{"formula": "(101)-oriented alpha-cristobalite SiO2 with 4.9 Q3 Si-OH surface sites per nm²", "case": "gain peak (mostly the antisymmetric C-H stretch of CH3 bonded to Si) in the infrared difference spectrum (after less before, reacting groups only, field normal to the surface, 20 cm-1 line width) of the step Hf-O-H* + SiMe3(NMe2) → Hf-O-SiMe3* + HNMe2 (earlier: HfCl4 binds at O-H and loses Cl as HCl, then H2O replaces the grafted group's Cl with OH, releasing HCl (three times)), A_cell = 1.6 nm²", "xc": "r2SCAN+rVV10", "remark": "such values missed their lab check in r2SCAN+rVV10; the product may have lower forms", "ω_harm [1/cm]": 3093}